DD-PBE0 on HSE06 geometries run on BN (F-43m), Mg on B's site next to Si on B's site, charge +1, spin 1/2, about Cs symmetry finished: net spin on all the B atoms = -0.01 electrons, net spin on all the Mg atoms = 0.03 electrons, net spin on all the N atoms = 0.98 electrons, net spin on all the Si atoms = 0.00 electrons
DD-PBE0 on HSE06 geometries run on 4H-SiC, complex formed by B at the Si position and Mg at the Si position, 4H, charge state +1, S = 1, kk configuration on the Si sublattice, approx. C1 symmetry finished: net spin on all the B atoms = 0.00 electrons, net spin on all the C atoms = 1.82 electrons, net spin on all the Mg atoms = 0.09 electrons, net spin on all the Si atoms = 0.09 electrons